Simulation summary

Formula & Case & Method & Result \\
\hline
Mo(CH₂CHCH₂)₄ + BH₃ → MoH(CH₂CHCH₂)₃ + BH₂CH₂CHCH₂ ligand-exchange transition state in the gas phase & S = 0 pathway, step 1 of 2 & ωB97X-D3(BJ) & boron–carbon distance for the bond that the reaction forms 1.66 Å; Mayer bond order of the B–C bond formed in the reaction 0.82 \\
gaseous BPhCl2⁻ & doublet, anion of: dichloro(phenyl)borane & ωB97X-D3(BJ) & central atom–ligand distance d(B–C) 1.491 Å; central atom–ligand distance d(B–Cl) 1.818 Å; angle subtended at B by C and Cl 123 deg; Cl-B-Cl bond angle 114 deg \\